At the ωB97X-D3(BJ) level, gaseous TeCl4⁻ (doublet, anion of: tellurium tetrachloride) shows a net atomic charge of tellurium in the Hirshfeld scheme of 0.40 e, a Hirshfeld (stockholder) charge of each Cl atom of -0.35 e, a Hirshfeld spin on Te of 0.58 and a Hirshfeld spin density on each chlorine atom of 0.11.

According to ωB97X-D3(BJ), gaseous TeF4⁺ (doublet, cation of: tellurium tetrafluoride) has a net atomic charge of tellurium in the Hirshfeld scheme of 1.21 e, a minimum Hirshfeld atomic charge q(F) of -0.06 e, a most positive Hirshfeld charge on a single F atom of -0.05 e, a Hirshfeld spin on Te of 0.37, a minimum F atomic spin population (Hirshfeld) of 0.04 and a highest F Hirshfeld spin population of 0.28.

At the ωB97X-D3(BJ) level, gaseous TeH(NMe2) (name: (dimethylamido)hydridotellurium) shows a net atomic charge of tellurium in the Hirshfeld scheme of 0.13 e, a Hirshfeld atomic charge of the terminal H on the Te centre of -0.01 e and a partial charge of the N(CH₃)₂ ligand by Hirshfeld partitioning of -0.12 e.

At the ωB97X-D3(BJ) level, gaseous Te(NH2)⁻ (singlet, anion of: amidotellurium) shows a net atomic charge of tellurium in the Hirshfeld scheme of -0.73 e and a sum of Hirshfeld atomic charges in the amido ligand of -0.27 e.

At the ωB97X-D3(BJ) level, gaseous TeOF2⁺ (doublet, cation of: difluorooxotellurium) shows a net atomic charge of tellurium in the Hirshfeld scheme of 1.18 e, a net atomic charge of oxygen in the Hirshfeld scheme of -0.01 e, a Hirshfeld (stockholder) charge of each F atom of -0.09 e, a Hirshfeld spin on Te of 0.04, a Hirshfeld spin on O of 0.93 and a Hirshfeld spin density on each fluorine atom of 0.01.

According to ωB97X-D3(BJ), gaseous TeF3 (name: tellurium trifluoride) has a net atomic charge of tellurium in the Hirshfeld scheme of 0.72 e, a minimum Hirshfeld atomic charge q(F) of -0.27 e, a most positive Hirshfeld charge on a single F atom of -0.18 e, a Hirshfeld spin on Te of 0.80, a minimum F atomic spin population (Hirshfeld) of 0.06 and a highest F Hirshfeld spin population of 0.07.

According to ωB97X-D3(BJ), gaseous TeCl4⁺ (doublet, cation of: tellurium tetrachloride) has a net atomic charge of tellurium in the Hirshfeld scheme of 0.75 e, a minimum Hirshfeld atomic charge q(Cl) of 0.04 e, a most positive Hirshfeld charge on a single Cl atom of 0.08 e, a Hirshfeld spin on Te of 0.21, a minimum Cl atomic spin population (Hirshfeld) of 0.03 and a highest Cl Hirshfeld spin population of 0.36.

According to ωB97X-D3(BJ), gaseous TeCl(OEt)⁻ (doublet, anion of: chloro(ethoxo)tellurium) has a net atomic charge of tellurium in the Hirshfeld scheme of -0.03 e, a net atomic charge of chlorine in the Hirshfeld scheme of -0.57 e, a net charge on the OC2H5 ligand from Hirshfeld population analysis of -0.40 e, a Hirshfeld spin on Te of 0.82, a Hirshfeld spin on Cl of 0.05 and a Hirshfeld spin population ρ_s(OEt) of 0.13.